Computed values

1. diamond cubic Si (Fd-3m), interstitial vanadium (V, which isn't a vacancy), charge 0, spin 5/2, about Td symmetry, nucleus: Si with 4 Si at 2.35 to 2.40 Å and 1 V at 2.72 Å, 2.72 Å from the atom with the most spin, mean of 6 alike: HSE06 (remark: the ground state is unsure; rough, as it's sensitive to the k-mesh; the isotropic part lacks core polarization) eigenvalue of A(²⁹Si) closest to zero 3.74 MHz, ²⁹Si A-tensor principal component of second-largest magnitude 7.94 MHz, largest-magnitude principal value of the ²⁹Si hyperfine tensor 8.70 MHz
2. scission of surface-bound Ti(NH)F4 into surface-bound TiF4 and NH on the N/Ti termination of TiN(100): RPBE//rev-vdW-DF2 (remark: the barrier may be too low, as DFT didn't follow the whole path) ETS − EIS, with the adsorbed reactant as initial state 2.23 eV